First-principles data

| Formula | Symmetry | Method | Result |
|---|---|---|---|
| orthorhombic RuYH5 | Immm, orthorhombic | r²SCAN | electron DOS effective mass 3.4 m_0; effective density of states in the conduction band at 300 K 1.5e+20 cm⁻³; energy separation to the next conduction band 1.79 eV; effective hole mass 1.5 m_0; m_dh* 1.8 m_0; valence band effective density of states N_v at 300 K 6.3e+19 cm⁻³ |
| tetragonal In2Se5 | I4/m, tetragonal | r2SCAN+rVV10 | electron DOS effective mass 0.55 m_0; effective density of states in the conduction band at 300 K 1e+19 cm⁻³; energy separation to the next conduction band 0.96 eV; effective hole mass 0.68 m_0; m_dh* 2.7 m_0; valence band effective density of states N_v at 300 K 1.1e+20 cm⁻³ |
| MgMn2O4 | I41/a | r2SCAN+U | electron DOS effective mass 2.7 m_0; effective density of states in the conduction band at 300 K 1.1e+20 cm⁻³; energy separation to the next conduction band of the same spin 0.22 eV; effective hole mass 2.5 m_0; m_dh* 9.5 m_0; valence band effective density of states N_v at 300 K 7.4e+20 cm⁻³ |
| tetragonal CdSr3F8 | I4/mmm, tetragonal | r²SCAN | electron DOS effective mass 0.61 m_0; effective density of states in the conduction band at 300 K 1.2e+19 cm⁻³; energy separation to the next conduction band 2.73 eV; effective hole mass 5.3 m_0; m_dh* 16 m_0; valence band effective density of states N_v at 300 K 1.5e+21 cm⁻³ |